Computed values

gaseous GaH2(OMe) / PBE0-D3(BJ) / shortest Ga-H bond in the coordination sphere of the central atom: 1.539 angstrom / largest Ga-H separation between central Ga and a ligand H: 1.549 angstrom / d(Ga-O), centre to ligand: 1.775 angstrom / IAO atomic charge at the Ga center: 0.75 e / Q$_{Bader}$ of the central Ga: 1.38 e